First-principles data

adsorbed TiF₃ on Si/Ti-terminated Ti₅Si₃(0001)
functional: RPBE//rev-vdW-DF2
remark: the same calculation in rev-vdW-DF2 missed its lab check on binding energies; the program warned about an electronic state
harmonic free energy of adsorption at 10 Pa and 200 °C: -1.03 eV
harmonic free energy of adsorption at 10 Pa and 300 °C: -0.75 eV
harmonic free energy of adsorption at 10 Pa and 400 °C: -0.47 eV

Cl:Si₀.₅Ge₀.₅(100)-(2×1) with both atoms of every dimer singly Cl-terminated, C atom (in C2H5; bonded to 2 H and C, and to Ge of the surface) of reacted GaEt3 (split into C4H10ClGa (with Cl from the slab, on Cl) and C2H5 (on Ge)), areal coverage of 0.82 per square nanometer
functional: PBEsol ΔSCF on r2SCAN+rVV10 geometries
remark: not checked against measurements; one random arrangement of the alloy; other products may be lower
C 1s XPS binding-energy shift relative to C bonded to 2 H, C and Ga in gas-phase TEG: -0.14 eV

CoSi₂ (cobalt disilicide) (Fm3̄m), H at a vacancy trap on the Si sublattice, H coordination: 1 Si + 2 Co
functional: r2SCAN meta-GGA
remark: rough, from a coarse k-mesh
trace of the relaxation volume tensor: -4.4 Å3

the reaction Ir(CH2CHCH)* → Ir* + CH2CHCH* on Si-terminated IrSi(011) (axes b < a < c) precovered with 15.3 Si per nm², 1.57 nm² cell
functional: RPBE//rev-vdW-DF2
remark: the surface itself rearranges; an adsorbed state may be short-lived; the layer is metastable; the barrier may be too low, as DFT didn't follow the whole path
E_TS − E(separately adsorbed products): 1.04 eV